First-principles data

Task: estimate the HSE06 hybrid DFT result for lead telluride (PbTe) [P63/mmc] (uniaxially strained by +2% along [0001]).
Answer: a-axis length 4.495 Å, c-axis lattice parameter 8.071 Å, crystallographic density Dx 7.872 g/cc, avg. NN distance rNN 3.287 Å, shortest Te–neighbor distance in the first coordination shell 3.287 Å and longest Te bond length in the first coordination shell 3.287 Å
As measured, unstrained PbTe (altaite, Fm-3m) has a density of 8.16 g/cm³ (293 K).

Task: estimate the MS0 result for Pt3Pb3Se5Te [P3m1].
Answer: DOS within ~0.4 eV of EF 0.435 states/eV per atom

Q: What does mBEEF give for intermetallic Ta2IrCo3Ni2 [Cmmm]?
A: The magnetic moment per atom is 0.23 μB/atom.

Task: estimate the CHGNet 0.3.0 (machine-learned potential) result for titanium indium aluminum oxide (TiIn2AlO6) [R3].
Answer: C44 50.85 GPa, Voigt-Reuss-Hill Poisson ratio ν_VRH 0.341, longitudinal acoustic velocity (polycrystalline average) 5.900 km/s, polycrystalline shear wave velocity 2.900 km/s and θD^el 433.0 K

Task: estimate the DFT (PBEsol) result for calcium lanthanum telluride (Ca3LaTe4) [Cmmm].
Answer: mean atomic volume 31.4 Å^3/atom

Q: What does SevenNet-l3i5 (machine-learned potential) give for SbB2NAs2 [Imm2] (remark: without LO-TO splitting)?
A: The maximum zone-center phonon frequency (no LO-TO splitting) is 848 1/cm.

Q: What does r2SCAN+D3(BJ) give for C15H30InN3O3S3 [P-1]?
A: The calculated bandgap energy is 4.05 eV.

Task: estimate the MACE-MPA-0 (machine-learned potential) result for intermetallic Ni3Cu2Co2 [C2/m].
Answer: lowest zone-center optical phonon frequency (negative if imaginary) 117.4 1/cm

Task: estimate the HSE06 hybrid DFT result for TaW3Cu2 [Cmmm].
Answer: mean atomic volume 15.0 Å^3/atom

Task: estimate the r2SCAN meta-GGA result for BaAg2PbSSe3 [Cm] (same cell size and shape as BaAg2GeSSe3).
Answer: R at 589 nm 18.23 %, index of refraction n for 589 nm light 2.260, absorption index k at 589 nm 0.653, index of refraction n for 193 nm light 1.748 and absorption index k at 193 nm 1.794

Task: estimate the r2SCAN meta-GGA result for ordered Sn0.75Si0.75Ge0.5C [Pmm2].
Answer: DOS within ~0.4 eV of EF 0.131 states/eV per atom

Task: estimate the r2SCAN meta-GGA result for In3Ga3P5As [P3m1] (uniaxially strained by +1% along [1-100]).
Answer: avg. transverse strain εT -0.242 %

Q: What does HSE06 hybrid DFT give for BaAg2SiTe3Se [Cmm2]?
A: The calculated bandgap energy is 1.02 eV.

Q: What does DFT-LDA give for NaNCO [R3m]?
A: The calculated bandgap energy is 4.17 eV.

Task: estimate the r2SCAN meta-GGA result for intermetallic Hf5MnCo4 [P4/mmm].
Answer: crystallographic density Dx 12.44 g/cc, avg. NN distance rNN 2.719 Å, a-axis length 3.157 Å, c-axis lattice parameter 15.85 Å and average of the 8 shortest interatomic distances from the Mn site 2.710 Å

Task: estimate the HSE06 hybrid DFT result for Pb3SeSTe [C2/c].
Answer: calculated bandgap energy 0.77 eV